Computed values

Q: What does hybrid DFT (HSE06) give for PbAuSiTe3 (space group C2/m)?
A: The theoretical energy band gap is 0.92 eV.

Q: What does hybrid DFT (HSE06) give for K2CaPdF6 (space group R-3)?
A: The theoretical energy band gap is 4.39 eV.

Task: estimate the DFT (r2SCAN) result for PbBe2TiO5 (space group R3m).
Answer: theoretical energy band gap 3.35 eV

Q: What does HSE06 with spin-orbit coupling give for ZnNiTe (space group F-43m)?
A: The theoretical energy band gap is 0.00 eV.

Q: What does r2SCAN+rVV10 give for UTe2I2 (space group C2/m)?
A: The theoretical energy band gap is 0.80 eV.

Task: estimate the hybrid DFT (HSE06) result for ZrBrCl (space group Pnma).
Answer: theoretical energy band gap 1.07 eV

Q: What does hybrid DFT (HSE06) give for IrSCl3 (space group C2)?
A: The theoretical energy band gap is 3.14 eV.

Task: estimate the hybrid DFT (HSE06) result for Hg4CdO4 (space group C2/m).
Answer: theoretical energy band gap 1.30 eV

Q: What does r2SCAN+U give for Fe2PdO4 (space group I41/amd)?
A: The theoretical energy band gap is 0.00 eV.

Q: What does HSEsol give for Sr2ZnO2Br2 (space group P-3m1)?
A: The theoretical energy band gap is 3.06 eV.

Q: What does hybrid DFT (HSE06) give for WB2C2 (space group P63/mmc)?
A: The theoretical energy band gap is 0.00 eV.

Task: estimate the DFT (r2SCAN) result for CsAgCoF5 (space group C2/c).
Answer: theoretical energy band gap 0.58 eV

Task: estimate the DD-r2SCANH with spin-orbit coupling result for Li4ScSbO6 (space group C2).
Answer: theoretical energy band gap 7.13 eV

Q: What does hybrid DFT (HSE06) give for LiTl2RhCl6 (space group P-3m1)?
A: The theoretical energy band gap is 3.04 eV.

Task: estimate the r2SCAN+rVV10 result for Ba2BiAt (space group I41/amd).
Answer: theoretical energy band gap 0.74 eV

Task: estimate the hybrid DFT (HSE06) result for CaBe2Sb2 (space group P-3m1).
Answer: theoretical energy band gap 0.76 eV